1. LaIr2Ge2 (space group P4/nmm), neutral Ge vacancy (5-fold site), 30-atom cell, from the pure elements: DFT-PBEsol defect formation energy 3.70 eV